Calculated properties

At the r2SCAN with HSE06 band edges level, an YIn contact to c-BN(001) (remark: this method failed its lab check) shows an n-type Schottky barrier height of 3.30 eV and a p-type Schottky barrier height of 2.49 eV.
At the r2SCAN+rVV10 level, a cubic Ti₂C(110)/rhombohedral RbDyS₂(101̄4) junction (remark: this method failed a lab check: work of separation) shows a work of separation (WoS) of 1.40 J m⁻².